{"formula": "Au3SnBi3", "sg": "R-3", "xc": "r2SCAN+rVV10", "density of states at the Fermi level [per eV per atom]": 0.41}
{"formula": "BaAu2Sn4", "sg": "P42/mnm", "xc": "r²SCAN", "mean atoms-in-molecules (AIM) charge on Ba [e]": 1.33, "mean atoms-in-molecules (AIM) charge on Au [e]": -1.00, "mean atoms-in-molecules (AIM) charge on Sn [e]": 0.17}
{"formula": "Ba8Mn8O23", "sg": "Amm2", "xc": "r2SCAN+U", "m_e* [m₀]": 44.00}
{"formula": "V2CoPt6", "sg": "Fmmm", "xc": "r²SCAN", "volume per atom [Å³ per atom]": 14.4}
{"formula": "BaPtPuS3", "sg": "Cmcm", "xc": "r²SCAN", "formation energy per atom [eV/atom]": -1.75}
{"formula": "TlBa2Cu2AmO7", "sg": "Pmm2", "xc": "r2SCAN+U", "Tl 6s orbital occupancy per atom": 0.9, "thallium 6s band centre (filled states only, Fermi level at zero) [eV]": -6.29, "Tl 6p orbital occupancy per atom": 0.8, "thallium 6p band centre (filled states only, Fermi level at zero) [eV]": -3.37, "Ba 5p orbital occupancy per atom": 5.9, "barium 5p band centre (filled states only, Fermi level at zero) [eV]": -11.93}
{"formula": "CaYCuSe2S", "sg": "Cmcm", "xc": "r²SCAN", "C44 [GPa]": 8.0, "C55 [GPa]": 33.9, "C66 [GPa]": 39.6}
{"formula": "Na2NiBr4", "sg": "Cmmm", "xc": "r2SCAN+U+rVV10 shifted to the HSE06 gap", "direct absorption onset at α = 1 μm⁻¹ [eV]": 3.87, "calculated onset energy in excess of the band gap E_g [eV]": 0.17, "direct absorption onset at α = 10 μm⁻¹ [eV]": 4.12, "direct absorption coefficient at 589 nm [per μm]": 0.00, "photovoltaic efficiency limit of a 0.5 μm film from direct optical transitions [%]": 0.1}
{"formula": "rock salt ScSe", "sg": "Fm-3m", "xc": "r²SCAN", "density of states at the Fermi level [per eV per atom]": 0.60}
{"formula": "CsTlAl2Cl8", "sg": "R-3", "xc": "r2SCAN+rVV10", "shortest Al–Cl bond length [Å]": 2.15, "shortest Tl–Cl bond length [Å]": 3.22, "shortest Cs–Cl bond length [Å]": 3.54}
{"formula": "LuFe4Ge2", "sg": "Pnnm", "xc": "r²SCAN", "remark": "metallic, and in good metals electrons carry most of the heat", "B/G": 1.92, "compressional wave velocity [km/s]": 4.92, "transverse sound velocity [km/s]": 2.73, "average speed of sound [km/s]": 3.04, "characteristic Debye temperature Θ [K]": 370, "glass limit of κ_lat [W/m-K]": 0.96}
{"formula": "La3CuAl3Sn2", "sg": "P-62m", "xc": "r²SCAN", "ε_2^inter(0.5 eV)": 23, "ε_2^inter(0.75 eV)": 16, "ε_2^inter(1 eV)": 25, "ε_2^inter(1.25 eV)": 38, "ε_2^inter(1.5 eV)": 31, "ε_2^inter(2 eV)": 26}